First-principles data

ordered Cd0.2Zn0.8S [Cm], neutral Cd-on-Zn antisite defect (Cd_Zn) (site 1 of 4), 30-atom supercell, referenced to the pure elements / hybrid DFT (HSE06) / formation enthalpy 0.5 eV
W7MoN8 [P2], neutral N vacancy (site 3 of 3), 32-atom cell, from the pure elements / DFT (PBEsol) / formation enthalpy 0.2 eV
ordered Ge1.5Si1.5N4 [P3], neutral Ge vacancy (V_Ge) (site 1 of 2), 28-atom supercell, referenced to the pure elements / DFT (PBEsol) / formation enthalpy 9.5 eV
La2Rh4AgAs3 [P-4m2], neutral Rh vacancy (site 1 of 3), 30-atom cell, from the pure elements / MACE-MPA-0 (machine-learned potential) / formation enthalpy 1.4 eV
GaHg2CuTe4 [I-4], neutral Cu interstitial (Cu_i), 32-atom supercell, referenced to the pure elements / DFT (r2SCAN) (remark: doubtful) / formation enthalpy 1.2 eV
TaTi3C4 [Pm-3m], neutral C vacancy (next to 6 Ti), 32-atom cell, from the pure elements / DFT (PBEsol) (remark: doubtful) / formation enthalpy 0.6 eV
ordered MgBr0.5I1.5 [Pm], neutral interstitial O atom (O_i), 24-atom supercell, referenced to the pure elements / MACE-MPA-0+D3(BJ) (machine-learned potential) / formation enthalpy -1.0 eV
Pb3La5Se [P6_3/mcm], neutral Se-on-Pb antisite defect (Se_Pb), 36-atom supercell, referenced to the pure elements / rev-vdW-DF2 (remark: doubtful: it includes the strain energy of another functional's geometry) / formation enthalpy -1.7 eV
FeSO4 [Pmn2_1], neutral O vacancy (V_O) (site 2 of 3), 24-atom supercell, referenced to the pure elements / r2SCAN+rVV10 (remark: not the ground state; doubtful: it includes the strain energy of another functional's geometry) / formation enthalpy 2.8 eV
La8SnBi3Te4 [R-3m], neutral La vacancy (next to 3 Bi and 3 Te), 32-atom cell, from the pure elements / DFT (PBEsol) / formation enthalpy 3.0 eV
Sn4BaSb2 [R-3m], neutral Sn vacancy (V_Sn) (10-fold site), 28-atom supercell, referenced to the pure elements / MS0 (remark: doubtful: it includes the strain energy of another functional's geometry) / formation enthalpy 0.0 eV
GaMg3 [P-6m2], neutral interstitial H atom (H_i), magnesium-rich, 48 atoms/cell / hybrid DFT (HSE06) (remark: doubtful: it includes the strain energy of another functional's geometry) / formation enthalpy 0.2 eV
HgScCsF6 [P312], neutral interstitial Ne atom (Ne_i), 27-atom supercell, referenced to the pure elements / DFT (LDA) (remark: doubtful: it includes the strain energy of another functional's geometry) / formation enthalpy -0.1 eV
Pd4La3 [P2_1/m], neutral La vacancy (V_La) (7-fold site), lanthanum-rich, 28 atoms/cell / r2SCAN+rVV10 / formation enthalpy 2.9 eV
Co2CaSiP [I4mm], neutral Si vacancy (V_Si), 25-atom supercell, referenced to the pure elements / DFT (PBEsol) / formation enthalpy 3.1 eV
ordered Mg0.125Cd0.875Te [Fmm2], neutral Te vacancy (V_Te) (site 4 of 4), 32-atom supercell, referenced to the pure elements / DFT (PBEsol) / formation enthalpy 2.7 eV